[Boltzmann equation in r2SCAN] tetragonal La8O8SeTe3 (P4/mmm): mean lattice thermal conductivity at 300 K by the Boltzmann equation in r2SCAN = 5.89 W/(m K)
[r2SCAN] rhombohedral Be2CuSc (R-3m): net moment = 0.00 μB per atom
[PBEsol] B2 GaNi: density = 8.99 g/cm³, states at Fermi level = 0.42 per eV per atom
[PBEsol] rhombohedral Na2Pt3Se (R-3m): density = 11.12 g/cm³, states at Fermi level = 0.445 per eV per atom
[HSE06] orthorhombic NaNdO6Ti2 (Pmn21) (remark: 4f levels left out): calculated least direct gap = 3.91 eV
[PBEsol] orthorhombic NiPtZn2 (Pmmm): phonon-limited resistivity at 300 K along the best direction = 2.75 μΩ cm, ratio of the highest to the lowest resistivity by direction = 1.98, phonon-limited resistivity at 77 K by Ziman's formula = 0.68 μΩ cm, rise of the phonon-limited resistivity with temperature at 300 K = 0.36 % per K, Drude lifetime of the electrons at 300 K = 30.2 fs, plasma energy in PBEsol = 6.43 eV
[derived from HSE06 and from r2SCAN's bands fitted to HSE06's (with spin-orbit coupling)] HgZn4Te5 (Imm2), temperature: 300, bands: hse06, carriers: electrons, doping: 19: calculated band gap with spin-orbit coupling = 1.40 eV
[r2SCAN] rhombohedral lead(II) telluride (R-3m): energy of formation = -0.34 eV per atom [experimental value: PbTe (B1, Fm-3m): formation enthalpy -73.2 kJ/mol, or -0.379 eV/atom (298 K)]
[HSE06] Rb2S3 (Cmc21): calculated least direct gap = 2.45 eV
[r2SCAN, for the best-conducting or the mean polarisation] cubic Cu8Li15Si8 (F-43m): energy of the lowest plasmon for the best-conducting or the mean polarisation = 2.58 eV
[r2SCAN] CaMg2Ga2N4 (Cm): largest coupling k² of a plate's longitudinal thickness vibration = 3.1 %, largest longitudinal piezoelectric strain coefficient d = 9.1 pC/N, largest longitudinal piezoelectric stress coefficient = 0.94 C/m², largest longitudinal piezoelectric voltage coefficient g = 59.4 mV m/N, hydrostatic piezoelectric coefficient = 2.5 pC/N, largest piezoelectric shear coefficient of any cut = 21.6 pC/N
[HSE06, on the structure from r2SCAN] orthorhombic Mo2O10Rb2W (P212121): electronic permittivity in HSE06 = 3.21
[an independent-particle absorption spectrum (r2SCAN+rVV10, shifted to HSE06's gap)] monoclinic AuCl3Rb (C2/m) (remark: on HSE06's gap): birefringence at 589 nm = 0.723, refractive index at 589 nm = 1.43
[r2SCAN] rhombohedral Ga3Li2Mg (R-3m): density = 4.13 g/cm³, cohesive energy = 2.50 eV/atom, states at Fermi level = 0.219 per eV per atom
[r2SCAN] orthorhombic CaO2Rb2 (Ibam): energy of formation = -1.86 eV per atom
[r2SCAN] monoclinic B2H2O9P2 (C2): net moment = 0.00 μB per atom
[PBEsol] ScVB4 (Immm): resistivity at 300 K = 10.2 μΩ cm
[r2SCAN+rVV10] orthorhombic As2K2Sn (Ibam): density = 3.48 g/cm³, energy above competing phases = 14 meV/atom, cohesive energy = 2.82 eV/atom
[r2SCAN] Cs2SO4 (P-3m1): density = 4.08 g/cm³, energy above competing phases = 32 meV/atom, cohesive energy = 4.25 eV/atom [experimental value: Cs2SO4 (orthorhombic, Pnma): density 4.243 g/cm³ (single crystal, 293 K)]
[r2SCAN] double perovskite AlH6LiNa2: density = 1.47 g/cm³, energy above competing phases = -10 meV/atom, cohesive energy = 2.44 eV/atom [experimental value: density 1.405 g/cm³]
[r2SCAN] orthorhombic Ga2LuNi (Cmcm): share of sunlight that a flat surface absorbs = 44 %, plasmonic quality −ε1/ε2 at 633 nm = 0.12, reflectance at 633 nm = 60 %, transmittance of daylight through a film 10 nm thick = 24 %, contrast of the reflectance between polarisations at 633 nm = 7 points, mean ε2 of the transitions between bands from 800 to 2500 nm = 25.8
[r2SCAN+U] delafossite silver cobaltite (R-3m), temperature: 300: lattice thermal conductivity in its best direction at 300 K by the Boltzmann equation in r2SCAN+U = 97.67 W/(m K), lattice thermal conductivity in r2SCAN+U at 300 K in the worst direction = 41.82 W/(m K), ratio of the lattice thermal conductivity in r2SCAN+U at 300 K in the best direction to that in the worst = 2.3, mean lattice thermal conductivity with one isotope of each element at 300 K by the Boltzmann equation in r2SCAN+U = 80.20 W/(m K), mean width of the phonons, as a share of their frequency, in r2SCAN+U at 300 K = 0.4 %, share of the lattice thermal conductivity that is tunnelling between modes at 300 K by the Boltzmann equation in r2SCAN+U = 0.0 %
[r2SCAN+rVV10] tetragonal Cu4HfS4 (I-42m) (remark: without LO-TO splitting): top optical phonon = 426 cm⁻¹
[vdW-DF3-opt2] tetragonal BLiMgN2 (I-4m2): density = 1.84 g/cm³, energy above competing phases = 8 meV/atom [experimental value: BLiMgN2 (tetragonal): density 1.81 g/cm³ (X-ray density)]
[r2SCAN] cubic AcCuO3 (Pm-3m): density = 9.38 g/cm³, energy above competing phases = -76 meV/atom, cohesive energy = 5.47 eV/atom, states at Fermi level = 0.07 per eV per atom
[r2SCAN] TaHgPbSb (P4/nmm): energy of formation = -0.02 eV per atom
[r2SCAN+rVV10] tetragonal sodium tetrabromogallate (I41/a): net moment = 0.00 μB per atom
[r2SCAN] cubic H6LiReY (F-43m): density = 5.60 g/cm³, cohesive energy = 3.40 eV/atom
[HSE06] orthorhombic copper tungsten selenide (Pma2): calculated least direct gap = 1.60 eV
[r2SCAN] cubic Al3Pd4Zn (Im-3m): share of sunlight that a flat surface absorbs = 23 %, plasmonic quality −ε1/ε2 at 633 nm = 4.02, reflectance at 633 nm = 86 %, transmittance of daylight through a film 10 nm thick = 68 %, contrast of the reflectance between polarisations at 633 nm = 0 points
[r2SCAN+rVV10] monoclinic Cl2Si3Y3 (C2/m): density = 4.04 g/cm³, energy above competing phases = 16 meV/atom, cohesive energy = 5.20 eV/atom, states at Fermi level = 0.32 per eV per atom
[r2SCAN] Al4Ge4Si3As5 (P-4m2): net moment = 0.00 μB per atom